MnCoSn (P63/mmc): theory against experiment

Density
- calculated, PBEsol: 9.192 g/cm³
- calculated, PBE: 8.69 g/cm³
- calculated, r2SCAN: 8.56 g/cm³
- measured: 9.17 g/cm³ (Ni2In type, 295 K, X-ray density, X-ray powder diffraction)

Lattice constant c
- calculated, PBEsol: 5.251 Å
- measured: 5.36 Å (Ni2In type, 295 K, X-ray powder diffraction)
- measured: 5.344 Å (Ni2In type, 80 K, X-ray powder diffraction)

Net moment
- calculated, PBE: 1.157 μB/atom
- calculated, optB86b-vdW: 1.133 μB/atom
- calculated, r2SCAN: 1.513 μB/atom
- calculated, SCAN: 1.466 μB/atom
- calculated, LDA: 1.07 μB/atom
- calculated, PBEsol: 1.135 μB/atom
- measured: 0.7 μB (saturation moment per atom, Ni2In type)

Lattice constant a
- calculated, PBEsol: 4.299 Å
- measured: 4.258 Å (Ni2In type, 295 K, X-ray powder diffraction)
- measured: 4.248 Å (Ni2In type, 80 K, X-ray powder diffraction)